HSE predicts that the indium–hydrogen complex (In_Sn–Hᵢ) in rutile stannic oxide (space group P4₂/mnm, No. 136) (charge +1, spin 1/2, about C1 symmetry, nucleus: Sn with 6 O at 2.00 to 2.17 Å, 2.17 Å from the atom with the most spin) (remark: the isotropic part lacks core polarization) has an isotropic ¹¹⁹Sn hyperfine coupling a of 110 MHz and an axial ¹¹⁹Sn hyperfine coupling b (A∥ = a + 2b) of 4.56 MHz.